We ran r2SCAN-D4/SMD//B3LYP-D4 on the aqueous oxidation of the Si-C bond of Si(OH)2F-CH3 (a cluster model of a low-k organosilicate) by H2SO5 (3 further explicit waters, etchant at 1 mol/L, its parts already together, multistep oxidation) (remark: this method missed its lab check) and found that its free energy of the pre-reaction complex with respect to the isolated reactants at 25 °C is 10.7 kJ mol⁻¹, its free energy ΔG of the reaction intermediate referenced to infinitely separated reactants (adduct, 25 °C) is 56.6 kJ mol⁻¹, its Gibbs energy of TS II relative to the separated reactants, C–O bond formation, Si–C bond cleavage, O–O bond cleavage and H transfer, 25 °C is 87.6 kJ mol⁻¹ and its Gibbs free energy change from the separated reactants to the product complex at 25 °C is -314.1 kJ mol⁻¹.